Simulation summary

crystal	symmetry	case	method	remark	result
Zn3S2Se	Cmc21	(110) surface, 11.3 Å film	DFT-HSE06	-	mean nearest-neighbour distance 2.316 Å; separation of the film's two opposite outermost atomic planes 11.15 Å; shortest interatomic distance 2.224 Å
Ir6Nb7(10-11) surface	R-3m	4.5 Å film	DFT-r2SCAN	-	mean nearest-neighbour distance 2.576 Å; separation of the film's two opposite outermost atomic planes 3.695 Å; shortest interatomic distance 2.535 Å
Al4Mn(1 1 0) surface	I4/m	13.2 Å film	DFT-PBEsol	-	mean nearest-neighbour distance 2.625 Å; separation of the film's two opposite outermost atomic planes 12.19 Å; shortest interatomic distance 2.593 Å
NbSeTe	R3m	2D form, 2 layers	r2SCAN+D3(BJ)	-	mean nearest-neighbour distance 2.665 Å; out-of-plane distance between the outermost atoms 10.12 Å; mean interlayer spacing ⟨d⟩ 6.648 Å
bismuth selenoiodide (BiSeI)	Pnma	(0 1 0) surface plane, 6.3 Å film	DFT-r2SCAN	-	mean nearest-neighbour distance 2.782 Å; separation of the film's two opposite outermost atomic planes 4.447 Å; shortest interatomic distance 2.524 Å
PdMoTi2(1 1 0) surface	Fm-3m	8.8 Å film	DFT-r2SCAN	-	mean nearest-neighbour distance 2.625 Å; separation of the film's two opposite outermost atomic planes 6.529 Å; shortest interatomic distance 2.593 Å
Bi3Sr2(0 0 1) surface	Pnna	9.9 Å film	DFT-r2SCAN	-	mean nearest-neighbour distance 3.205 Å; separation of the film's two opposite outermost atomic planes 8.935 Å; shortest interatomic distance 2.918 Å
TiZrSe2Te2	P2/m	2D form, 2 layers	r2SCAN+D3(BJ)	-	mean nearest-neighbour distance 2.663 Å; out-of-plane distance between the outermost atoms 10.09 Å; mean interlayer spacing ⟨d⟩ 6.512 Å
Ti5Sb(0 1 0) surface	Cmmm	13.0 Å film	DFT-r2SCAN	-	mean nearest-neighbour distance 2.833 Å; separation of the film's two opposite outermost atomic planes 10.79 Å; shortest interatomic distance 2.823 Å
MgY5Sc4	P4/mmm	(110) surface, 9.7 Å film	DFT-PBEsol	-	mean nearest-neighbour distance 3.203 Å; separation of the film's two opposite outermost atomic planes 7.294 Å; shortest interatomic distance 3.144 Å
Co9WTa2	-	film with its surfaces parallel to the (0001) planes, about 12 Å thick ({111} on the underlying cubic axes), with Ir for the outermost Co	DFT-PBEsol	-	mean nearest-neighbour distance 2.498 Å; out-of-plane distance between the outermost atoms 10.56 Å; distance from a substituent to the closest unsubstituted atom of the slab 2.529 Å
Ni6SbTe2(1 0 0) surface	I4mm	3.8 Å film	DFT-r2SCAN	-	mean nearest-neighbour distance 2.419 Å; separation of the film's two opposite outermost atomic planes 3.268 Å; shortest interatomic distance 2.300 Å
LaFAt2	R3m	2D form, 4 layers	HSE06+D3	-	mean nearest-neighbour distance 2.948 Å; out-of-plane distance between the outermost atoms 29.55 Å; mean interlayer spacing ⟨d⟩ 8.300 Å
Ta2HfGe2(1 0 0) surface	P4/mbm	3.5 Å film	DFT-r2SCAN	-	mean nearest-neighbour distance 2.631 Å; separation of the film's two opposite outermost atomic planes 2.597 Å; shortest interatomic distance 2.484 Å
HfTlS2F(1 0 0) surface	P21/m	15.0 Å film	DFT-HSE06	-	mean nearest-neighbour distance 2.390 Å; separation of the film's two opposite outermost atomic planes 14.14 Å; shortest interatomic distance 1.893 Å
InNb5(1 0 1) surface	P4/mmm	9.6 Å film	DFT-r2SCAN	-	mean nearest-neighbour distance 2.759 Å; separation of the film's two opposite outermost atomic planes 8.054 Å; shortest interatomic distance 2.646 Å
WFeO4Cl	P4/nmm	2D form, 2 layers	r2SCAN+rVV10	not the ground state	mean nearest-neighbour distance 1.856 Å; out-of-plane distance between the outermost atoms 12.79 Å; mean interlayer spacing ⟨d⟩ 5.384 Å
IrV11(0 0 1) surface	Immm	18.7 Å film	DFT-r2SCAN	-	mean nearest-neighbour distance 2.520 Å; separation of the film's two opposite outermost atomic planes 16.65 Å; shortest interatomic distance 2.452 Å
Pd2LaSbP(1 0 0) surface	P4/nmm	4.5 Å film	DFT-r2SCAN	-	mean nearest-neighbour distance 2.641 Å; separation of the film's two opposite outermost atomic planes 2.845 Å; shortest interatomic distance 2.465 Å
In3As2Sb	Cmc21	(110) surface, 4.3 Å film	DFT-r2SCAN	-	mean nearest-neighbour distance 2.624 Å; separation of the film's two opposite outermost atomic planes 3.863 Å; shortest interatomic distance 2.587 Å
InAl3As2Sb2	R3m	(11-20) surface, 10.6 Å film	DFT-HSE06	-	mean nearest-neighbour distance 2.546 Å; separation of the film's two opposite outermost atomic planes 9.293 Å; shortest interatomic distance 2.429 Å
Ni3PdCo(0 1 0) surface	Cm	5.1 Å film	DFT-r2SCAN	-	mean nearest-neighbour distance 2.375 Å; separation of the film's two opposite outermost atomic planes 4.007 Å; shortest interatomic distance 2.327 Å
hafnium oxide (HfO2)	Pmn21	(1 0 0) surface plane, 8.5 Å film	DFT-HSE06	-	mean nearest-neighbour distance 2.032 Å; separation of the film's two opposite outermost atomic planes 6.887 Å; shortest interatomic distance 1.984 Å
InCo2U2(1 0 0) surface	P4/mbm	11.0 Å film	DFT-PBEsol	-	mean nearest-neighbour distance 2.533 Å; separation of the film's two opposite outermost atomic planes 9.353 Å; shortest interatomic distance 2.434 Å